First-principles data

HSE06 predicts that a nearest-neighbor Sc_Ga–V_N pair in α-gallium nitride (charge -1, spin 1, about Cs symmetry, nucleus: Ga with 4 N at 1.94 to 1.95 Å, 5.08 Å from the atom with the most spin) (remark: the ground state is unsure; the sign means little, as η is near 1) has a quadrupole coupling eQVzz/h of ⁶⁹Ga of -1.90 MHz and a field-gradient asymmetry η of 0.95.